Computed values

formula  symmetry  system  functional  remark  result
gas-phase reaction Al(SiH3)Cl2 → AlCl2 + SiH3  -  -  a collision-limit estimate on ωB97M(2)//PBE0-D3(BJ)  not checked against measurements  log10 of an upper bound on the high-pressure rate constant in s⁻¹ (200 °C) -14.6; log10 of an upper bound on the high-pressure rate constant in s⁻¹ (300 °C) -8.9; log10 of an upper bound on the high-pressure rate constant in s⁻¹ (400 °C) -5.0
cubic yttrium oxide  Ia-3, No. 206  pair made of substitutional Si on the Y site and a native O interstitial (Si_Y–O_i), charge +1, C1 symmetry, local vibrational mode: the 2nd highest of 5, mainly a stretch of O-Si  r2SCAN  -  share of the mode's kinetic energy (on the defect's Si) 0.43; share of the mode's kinetic energy (on an O 1.65 Å from the defect's Si, the highest in share of 3 such) 0.38; share of the mode's kinetic energy (on an O 1.65 Å from the defect's Si, the 2nd highest in share of 3 such) 0.11; share of the mode's kinetic energy (on an O 1.65 Å from the defect's Si, the 3rd highest in share of 3 such) 0.04; angle of the motion from a ⟨110⟩ direction (for the defect's Si) 20 degrees
an extra Rh atom in amorphous Nb2O5  -  mean over cells' lowest sites  r2SCAN  not checked against measurements; a learned potential made the glass  transition level above valence band (+3/+1) 2.03 eV; transition level above valence band (+1/-1) 2.73 eV
isolated Cu adatom on single-layer WS2  -  -  r²SCAN+rVV10  -  distance to the nearest S atom (at its lowest site) 2.25 Å; height above the clean surface's outermost atom (at its lowest site) 1.29 Å; Bader charge (at its lowest site) 0.36 e; magnitude of its Hirshfeld spin moment (at its lowest site) 0.38 μB